Computed values

According to r2SCAN, Sc4AgGa2Al in R-3m has a σ_abs/V for a small spherical nanoparticle in water at λ = 400–700 nm of 15 μm²/μm³ and a σ_abs/V for a small spherical nanoparticle in water at λ = 700–1350 nm of 4.3 μm²/μm³. According to r2SCAN, Zr12IrIn3 in P4/mmm has a σ_abs/V for a small spherical nanoparticle in water at λ = 400–700 nm of 16 μm²/μm³ and a σ_abs/V for a small spherical nanoparticle in water at λ = 700–1350 nm of 4.2 μm²/μm³. At the r2SCAN level, URu3B2 in P6/mmm shows a σ_abs/V for a small spherical nanoparticle in water at λ = 400–700 nm of 9.9 μm²/μm³ and a σ_abs/V for a small spherical nanoparticle in water at λ = 700–1350 nm of 3.6 μm²/μm³. According to r2SCAN, A-site-ordered perovskite SrCu3Ru4O12 has a σ_abs/V for a small spherical nanoparticle in water at λ = 400–700 nm of 16 μm²/μm³ and a σ_abs/V for a small spherical nanoparticle in water at λ = 700–1350 nm of 14 μm²/μm³. At the r2SCAN level, WRhP2 in P6_3/mmc shows a σ_abs/V for a small spherical nanoparticle in water at λ = 400–700 nm of 11 μm²/μm³ and a σ_abs/V for a small spherical nanoparticle in water at λ = 700–1350 nm of 4.6 μm²/μm³. According to r2SCAN, WC-type hafnium monosulfide has a σ_abs/V for a small spherical nanoparticle in water at λ = 400–700 nm of 11 μm²/μm³ and a σ_abs/V for a small spherical nanoparticle in water at λ = 700–1350 nm of 2.9 μm²/μm³. According to r2SCAN, ordered Mg0.5Zn0.5Al2 in Pmmm has a σ_abs/V for a small spherical nanoparticle in water at λ = 400–700 nm of 3.9 μm²/μm³ and a σ_abs/V for a small spherical nanoparticle in water at λ = 700–1350 nm of 1.2 μm²/μm³. According to r2SCAN, ScAl3 (scandium trialuminide) in I4/mmm has a σ_abs/V for a small spherical nanoparticle in water at λ = 400–700 nm of 12 μm²/μm³ and a σ_abs/V for a small spherical nanoparticle in water at λ = 700–1350 nm of 5.0 μm²/μm³. At the r2SCAN level, SrLaAu10 in Pmmm shows a σ_abs/V for a small spherical nanoparticle in water at λ = 400–700 nm of 27 μm²/μm³ and a σ_abs/V for a small spherical nanoparticle in water at λ = 700–1350 nm of 5.5 μm²/μm³. At the r2SCAN level, TmMgGa in P-62m shows a σ_abs/V for a small spherical nanoparticle in water at λ = 400–700 nm of 14 μm²/μm³ and a σ_abs/V for a small spherical nanoparticle in water at λ = 700–1350 nm of 3.2 μm²/μm³. At the r2SCAN level, Hf5Co2Au in I4/mcm shows a σ_abs/V for a small spherical nanoparticle in water at λ = 400–700 nm of 14 μm²/μm³ and a σ_abs/V for a small spherical nanoparticle in water at λ = 700–1350 nm of 4.7 μm²/μm³. According to r2SCAN, SrAg2In6 in P4/mmm has a σ_abs/V for a small spherical nanoparticle in water at λ = 400–700 nm of 7.7 μm²/μm³ and a σ_abs/V for a small spherical nanoparticle in water at λ = 700–1350 nm of 1.8 μm²/μm³.